Simulation summary

NiSn$_3$Pb in C222$_1$ by DFT-r2SCAN (remark: doubtful: the cell and its end members may not have kept one structure) -> ΔE$_{mix}$ vs. I4/mmm NiSn$_4$ and I4/mmm NiPb$_4$ 11.12 meV per atom
NiSn$_2$Pb$_2$ in Immm by DFT-r2SCAN (remark: doubtful: the cell and its end members may not have kept one structure) -> ΔE$_{mix}$ vs. I4/mmm NiSn$_4$ and I4/mmm NiPb$_4$ -0.809 meV per atom